Calculations on NaLiCr2O4 [P2] with PBE+U yield a heat of formation of -2.31 eV per atom.
With MACE-MPA-0 (machine-learned potential), we obtain for Y2Ge2O5 [P-3m1] (remark: doubtful: it includes the strain energy of another functional's geometry) a heat of formation of -2.26 eV per atom.
With SCAN, we obtain for Ga2SeS [R3m] (remark: doubtful: it includes the strain energy of another functional's geometry) a heat of formation of -0.66 eV per atom.
Calculations on HfZrSiTa [Pm] with rVV10 (remark: doubtful: it includes the strain energy of another functional's geometry) yield a heat of formation of -0.19 eV per atom.
With PBE, we obtain for KNbSe3 [R3m] a heat of formation of -0.88 eV per atom.
Calculations on HfW2N3 [P-3m1] with PBE yield a heat of formation of -0.42 eV per atom.
With PBE, we obtain for SmTiFe11C [Imm2] a heat of formation of -0.07 eV per atom.
With PBE, we obtain for PdCuPtSn [F-43m] a heat of formation of -0.35 eV per atom.